First-principles data

## A-La₂O₃, Mn-on-La substitution, charge 0, spin 2, about C1 symmetry, nucleus: Mn with 4 O at 1.89 to 1.93 Å, part of the defect and with the most spin
HSE06 results
remark: transition-metal guests' couplings missed their lab check; the orbital term is left out, and may be large
isotropic ⁵⁵Mn hyperfine coupling a: 2.03 MHz
axial ⁵⁵Mn hyperfine coupling b (A∥ = a + 2b): 24.1 MHz

## diamond cubic Si [Fd3̄m, cubic], Ga–Mn defect pair (Ga_Si–Mnᵢ), charge +1, spin 5/2, about C3v symmetry, nucleus: Mn with 1 Ga at 2.47 Å and 9 Si at 2.52 to 2.82 Å, part of the defect and with the most spin
DD-PBE0 on HSE06 geometries results
remark: transition-metal guests' couplings missed their lab check; the orbital term is left out, and may be large
isotropic ⁵⁵Mn hyperfine coupling a: -76.0 MHz
axial ⁵⁵Mn hyperfine coupling b (A∥ = a + 2b): -1.64 MHz

## hexagonal GaN, Mn–Zn defect pair (Mn_Ga–Zn_Ga), charge -1, spin 2, about Cs symmetry, nucleus: Mn with 4 N at 1.89 to 2.01 Å, part of the defect and with the most spin
HSE06 results
remark: transition-metal guests' couplings missed their lab check; the orbital term is left out, and may be large
isotropic ⁵⁵Mn hyperfine coupling a: -103 MHz
axial ⁵⁵Mn hyperfine coupling b (A∥ = a + 2b): -21.7 MHz

## MgO [Fm-3m], Mn on Mg's site, charge 0, spin 5/2, about Oh symmetry, nucleus: Mn with 6 O at 2.16 Å, part of the defect and with the most spin
HSE06 results
remark: transition-metal guests' couplings missed their lab check; the orbital term is left out, and may be large
isotropic ⁵⁵Mn hyperfine coupling a: -156 MHz
axial ⁵⁵Mn hyperfine coupling b (A∥ = a + 2b): 0.00 MHz

## Si2N2O [Cmc21], Mn on Si's site, charge 0, spin 3/2, about C1 symmetry, nucleus: Mn with 1 O at 1.77 Å and 3 N at 1.81 to 1.84 Å, part of the defect and with the most spin
PBEsol on HSE06 geometries results
remark: transition-metal guests' couplings missed their lab check; the orbital term is left out, and may be large
isotropic ⁵⁵Mn hyperfine coupling a: -89.5 MHz
axial ⁵⁵Mn hyperfine coupling b (A∥ = a + 2b): -20.8 MHz

## zincblende CSi, Mn-on-Si substitution, 3C polytype, charge -1, spin 2, about Cs symmetry, nucleus: Mn with 4 C at 2.01 to 2.02 Å, part of the defect and with the most spin
HSE06 results
remark: transition-metal guests' couplings missed their lab check; the orbital term is left out, and may be large
isotropic ⁵⁵Mn hyperfine coupling a: -71.0 MHz
axial ⁵⁵Mn hyperfine coupling b (A∥ = a + 2b): 5.41 MHz